Nb2Hf3Ti2C7 in Imm2, no. 44, +1.5% (001) biaxial strain by GGA-PBEsol => average volume per atom 11.5 Å^3/atom
HfZr3O8 in P-4m2, no. 115 by MACE-MPA-0+D3(BJ) (machine-learned potential) => average volume per atom 11.4 Å^3/atom